When Sr2P2Se6 in P21/c is calculated with r2SCAN+rVV10, the average on-site IFC (Sr) is 59 N/m, the average on-site IFC (P) is 307 N/m and the average on-site IFC (Se) is 118 N/m.